Simulation summary

NH₄PbF₃ in R3c by HSE -> calculated energy gap 5.18 eV
Cs8Ta6O19 in I4/m by DD-r2SCANH with spin-orbit coupling -> calculated energy gap 6.78 eV
LiTaN₂ in I-42d by HSE -> calculated energy gap 3.03 eV
Y₂Bi₁₂O₁₄(TeO₃)₄TeSe₂ in Fmm2 by HSE -> calculated energy gap 1.34 eV
Ba₂PdO₂F₂ in I4/mmm by r²SCAN -> calculated energy gap 0.00 eV
Si₁₁As₇ in P2/m by HSE -> calculated energy gap 1.48 eV
CoGa₂ in P4/mmm by r²SCAN -> calculated energy gap 0.00 eV
La₄YbSi₃O₁₃ in P6₃ by HSE -> calculated energy gap 2.36 eV
ZnInAl₂As₃Se in R3m by HSE -> calculated energy gap 1.47 eV
TiZnSb₂ in I-42d by r2SCANh -> calculated energy gap 1.10 eV
FeBe₄Si in F-43m by r²SCAN -> calculated energy gap 0.87 eV
SrTi₂SnO₆ in Amm2 by HSE -> calculated energy gap 2.80 eV
AgVS₂ in P6₃/mmc by HSE -> calculated energy gap 0.20 eV
MgAl in Pm-3m by r²SCAN -> calculated energy gap 0.00 eV [observed: MgAl (phase not stated): band gap 0 eV (metallic, no gap)]
Ge₂Te₃ in P1 by HSE -> calculated energy gap 1.65 eV
La₄Bi₃ in I4/mmm by r2SCAN+rVV10 -> calculated energy gap 0.00 eV [observed: La4Bi3 (anti-Th3P4 type, I-43d): band gap 0 eV (a metal, no gap)]
Hf2CoCuSn2 in Pmn21 by HSE -> calculated energy gap 0.00 eV
Cu5Ga2Al3O10 in R-3m by an optimally tuned hybrid with spin-orbit coupling -> calculated energy gap 3.50 eV
Sn₄O₇ in P4₂/m by DD-RSH-CAM with spin-orbit coupling -> calculated energy gap 1.48 eV
XeCl2 in I4/mmm by HSE -> calculated energy gap 4.39 eV
Sr₃Ca₂Hf₄O₁₃ in Cmc2₁ by HSE -> calculated energy gap 5.95 eV
zinc germanium nitride in Pmc2₁ by HSE -> calculated energy gap 2.69 eV [observed: ZnGeN2 (Pna21): band gap 3.2 eV]
ScSeBr in Pmmn by HSE -> calculated energy gap 2.37 eV
BiInSnGeTe₆ in R3 by HSE -> calculated energy gap 1.18 eV